First-principles data

* SrReN3 [P21/c, monoclinic]: G0W0@r²SCAN (with r²SCAN's spin-orbit coupling added) calculated min. direct gap (G0W0, incl. SOC) 2.68 eV, calculated energy of the minimum direct gap above E_g in G₀W₀ with SO coupling 0.04 eV
* Cd3Te2S [P3m1, trigonal]: G0W0@r²SCAN (with r²SCAN's spin-orbit coupling added) calculated min. direct gap (G0W0, incl. SOC) 0.94 eV, calculated energy of the minimum direct gap above E_g in G₀W₀ with SO coupling 0.00 eV
* orthorhombic perovskite cadmium hafnate: G0W0@r²SCAN (with r²SCAN's spin-orbit coupling added) calculated min. direct gap (G0W0, incl. SOC) 4.28 eV, calculated energy of the minimum direct gap above E_g in G₀W₀ with SO coupling 0.00 eV
* tetragonal strontium hafnate: G0W0@r²SCAN (with r²SCAN's spin-orbit coupling added) calculated min. direct gap (G0W0, incl. SOC) 6.33 eV, calculated energy of the minimum direct gap above E_g in G₀W₀ with SO coupling 0.03 eV
* V2MoO8 [Cmm2, orthorhombic]: G0W0@r²SCAN (with r²SCAN's spin-orbit coupling added) calculated min. direct gap (G0W0, incl. SOC) 2.63 eV, calculated energy of the minimum direct gap above E_g in G₀W₀ with SO coupling 0.44 eV
* ordered Ga0.5Al0.5N [P3m1, trigonal]: G0W0@r²SCAN (with r²SCAN's spin-orbit coupling added) calculated min. direct gap (G0W0, incl. SOC) 4.68 eV, calculated energy of the minimum direct gap above E_g in G₀W₀ with SO coupling 0.00 eV
* BeZnSi2P4 [I-4, tetragonal]: G0W0@r²SCAN (with r²SCAN's spin-orbit coupling added) calculated min. direct gap (G0W0, incl. SOC) 2.15 eV, calculated energy of the minimum direct gap above E_g in G₀W₀ with SO coupling 0.00 eV
* Ga2Se5 [C2/m, monoclinic]: G0W0@r²SCAN (with r²SCAN's spin-orbit coupling added) calculated min. direct gap (G0W0, incl. SOC) 2.34 eV, calculated energy of the minimum direct gap above E_g in G₀W₀ with SO coupling 0.37 eV
* Ga2TeSe2 [Cc, monoclinic]: G0W0@r²SCAN (with r²SCAN's spin-orbit coupling added) calculated min. direct gap (G0W0, incl. SOC) 1.53 eV, calculated energy of the minimum direct gap above E_g in G₀W₀ with SO coupling 0.00 eV
* zinc-blende AlP [F-43m]: G0W0@r²SCAN calculated min. direct gap (G0W0, incl. SOC) 4.46 eV, calculated energy of the minimum direct gap above E_g in G₀W₀ with SO coupling 1.81 eV
* pyrite-type CdSe2: G0W0@r²SCAN (with r²SCAN's spin-orbit coupling added) calculated min. direct gap (G0W0, incl. SOC) 1.85 eV, calculated energy of the minimum direct gap above E_g in G₀W₀ with SO coupling 0.24 eV
* Lu2Te3 (lutetium(III) telluride) [Fddd, orthorhombic]: G0W0@r²SCAN (with r²SCAN's spin-orbit coupling added) calculated min. direct gap (G0W0, incl. SOC) 1.40 eV, calculated energy of the minimum direct gap above E_g in G₀W₀ with SO coupling 0.00 eV
* Ag2Al2Te3Se [C2, monoclinic]: G0W0@r²SCAN (with r²SCAN's spin-orbit coupling added) calculated min. direct gap (G0W0, incl. SOC) 2.17 eV, calculated energy of the minimum direct gap above E_g in G₀W₀ with SO coupling 0.00 eV
* AgReO4 [I41/a]: G0W0@r²SCAN (with r²SCAN's spin-orbit coupling added) calculated min. direct gap (G0W0, incl. SOC) 3.92 eV, calculated energy of the minimum direct gap above E_g in G₀W₀ with SO coupling 0.15 eV
* Ca3GeN3 [R-3, rhombohedral]: G0W0@r²SCAN (with r²SCAN's spin-orbit coupling added) calculated min. direct gap (G0W0, incl. SOC) 1.89 eV, calculated energy of the minimum direct gap above E_g in G₀W₀ with SO coupling 0.35 eV
* Rb3TeSe2 [P-62m]: G0W0@r²SCAN (with r²SCAN's spin-orbit coupling added) calculated min. direct gap (G0W0, incl. SOC) 2.98 eV, calculated energy of the minimum direct gap above E_g in G₀W₀ with SO coupling 0.77 eV
* Ga2SbSe4 [P4/nnc, tetragonal]: G0W0@r²SCAN (with r²SCAN's spin-orbit coupling added) calculated min. direct gap (G0W0, incl. SOC) 2.66 eV, calculated energy of the minimum direct gap above E_g in G₀W₀ with SO coupling 0.02 eV
* ZnAlAsS [R3m, rhombohedral]: G0W0@r²SCAN (with r²SCAN's spin-orbit coupling added) calculated min. direct gap (G0W0, incl. SOC) 2.62 eV, calculated energy of the minimum direct gap above E_g in G₀W₀ with SO coupling 0.00 eV